DFT results

r²SCAN gives Ba3Cr2MoO9 in P63/mmc a largest atomic magnetic moment of 2.22 μ_B, a spontaneous magnetization of 0.00 T and an energy change from FM to the most stable non-FM ordering of -99 meV per magnetic atom.